Simulation summary

(V_O + Cl) complex near the interface of a HfO2/SiO2 stack on a Si(001) substrate, 0.1 Å inside the amorphous SiO2 layer from interface 1, the top (001) Si face
functional: TASK
remark: one site in one model; shallow levels aren't counted; the passivant doesn't stay bonded at the defect; its depth differs with its charge
equilibrium charge state for any Fermi level position in the Si gap: -1 e

substitutional C on the Si site near the Si(001) surface covered with Si3N4, in the silicon, 3.8 Å away from interface 1
functional: r²SCAN
remark: one site in one model; shallow levels aren't counted
equilibrium charge state for any Fermi level position in the Si gap: 0.00 e

regular Si-Si bond with added OH near the interface of SiO2 on Si(001) (model 2), in the silicon, 1.9 Å away from interface 1
functional: r²SCAN
remark: one site in one model; shallow levels aren't counted; a lower structure may be missing
equilibrium charge state for any Fermi level position in the Si gap: 1 e